Task: estimate the r2SCAN+SOC result for a (100)-oriented Bi2InTi5 surface (I4/mcm) (10.6 Å film).
Answer: calculated E_gap 0.00 eV

Q: What does GGA-PBEsol give for AuAlS2 (P42/m)?
A: The calculated E_gap is 2.84 eV.

Task: estimate the r²SCAN result for Ir2Zr2La (I4/mmm).
Answer: average DOS within approximately ±0.4 eV of the Fermi level 0.732 states/eV per atom

Task: estimate the DFT-LDA result for a (110)-oriented GaCu2Ti surface (Fm-3m) (8.4 Å film).
Answer: work function Φ 4.87 eV

Q: What does HSE give for a (001)-oriented PdAsS surface (P213) (5.9 Å film) (remark: doubtful: this k-mesh is coarse for a metal)?
A: The work function Φ is 5.20 eV.

Q: What does SevenNet-0 (machine-learned potential) give for La5NS4 (R-3m)?
A: The softest optical mode frequency at q = 0 (negative if unstable) is -99.73 cm-1.

Q: What does r²SCAN give for PbSr4O6 (R-3c)?
A: The me* is 0.41 m0.

Task: estimate the DFT-LDA result for a (100)-oriented NbYSi surface (P4/nmm) (11.9 Å film).
Answer: average DOS within approximately ±0.2 eV of the Fermi level 1.048 states/eV per atom

Task: estimate the PBEsol+DMFT result for VSbRh6 (P4/mmm).
Answer: largest long-lived d-shell local moment in the paramagnetic state 0.153 μB, largest unscreened (instantaneous) d-shell local moment 1.843 μB and quasi-particle mass in units of the bare band mass 1.177

Task: estimate the MACE-MPA-0 (machine-learned potential) result for Cu4Ni4Pd (I4/mmm).
Answer: mean atomic volume 12.0 Å³/atom

Task: estimate the HSE result for TaRb3S2Se2 (Fmm2).
Answer: unit-cell edge length a 10.45 Å, b 12.76 Å and length of lattice vector c 8.526 Å

Task: estimate the DFT-LDA result for a 2D sheet of ZnTeMoO6 (P21212) (1 layer).
Answer: E_vac − E_CBM 5.09 eV

Task: estimate the PET-OMat-S+D3(BJ) (machine-learned potential) result for HgIn2PbI4 (C2/m).
Answer: Hill shear modulus 6.55 GPa, Hill-averaged Young's modulus 17.27 GPa, frequency of the highest optical mode at Γ in the computed cell 101.9 cm-1, VRH Poisson's ratio 0.319, longitudinal sound speed in the polycrystalline material 1.974 km s⁻¹ and speed of sound (shear waves, polycrystal) 1.018 km s⁻¹

Q: What does GW (G₀W₀@r2SCAN) give for chalcopyrite GaAs0.5Sb0.5?
A: The calculated E_gap is 1.17 eV.
As measured, GaAs0.5Sb0.5 (alloy, F-43m) has a band gap of 0.81 eV.

Q: What does r²SCAN give for Fe3As (P63/mmc)?
A: The formation energy per atom is -0.02 eV atom⁻¹.

Q: What does WC give for a (001)-oriented NiPd2 surface (I4/mmm) (5.4 Å film)?
A: The average DOS within approximately ±0.2 eV of the Fermi level is 1.447 states/eV per atom, the spin polarization near EF is -65.07 % and the maximum site-projected spin moment is 0.913 μB.

Q: What does r²SCAN give for a C-for-N substitution in Ni2PdFeN (P4/mmm) (1 in 6) (remark: doubtful: it includes the strain energy of another functional's geometry)?
A: The substitution energy E_sub is 1.04 eV.

Task: estimate the r²SCAN result for the (11-20) surface of MgSc4C2S (P-6m2) (6.7 Å film).
Answer: average DOS within approximately ±0.2 eV of the Fermi level 0.406 states/eV per atom

Q: What does HISS give for VLa2MgO6 (R-3)?
A: The calculated E_gap is 4.09 eV.

Q: What does PET-OMat-S (machine-learned potential) give for Ag2Al2SeS3 (C2)?
A: The bulk modulus B0 is 60 GPa.

Task: estimate the HSE result for SnPb2CaTe2S2 (P2/m) (remark: doubtful: the cell's symmetry or starting geometry may have kept it from a lower structure).
Answer: calculated E_gap 0.44 eV

Q: What does HSE12 give for Ir2Cr (Cmcm)?
A: The calculated E_gap is 0.00 eV.

Q: What does PET-OMat-S (machine-learned potential) give for an I-for-Te substitution in OsSc6Te2 (P-62m) (1 in 6)?
A: The substitution energy E_sub is 1.38 eV.

Q: What does DFT-LDA give for a slab cut parallel to the (110) plane of AlPt2Mn (about 12 Å thick, with In for the outermost Al)?
A: The net magnetic moment μ is 1.05 μB per atom.